DFT results

At the r2SCAN+rVV10 level, the etch step (*O)3Si(CH3) + CF3(g) → (*O)3Si(CH2•) + CHF3(g) (CF3• taking H) on α-cristobalite SiO<sub>2</sub> cut along the (101) plane and hydroxylated to 4.9 Q³ Si–OH groups per nm² (simulation box with 1.63 nm² in-plane area) shows a zero-point contribution to the activation barrier measured from the adsorbed reactant of -0.13 eV, a zero-point energy difference, transition state minus isolated reactants of -0.11 eV, a zero-point vibrational energy (ZPVE) correction to the pre-reaction adsorption energy of 0.01 eV and a zero-point energy correction to the reaction energy from separated reactants to separated products of -0.01 eV.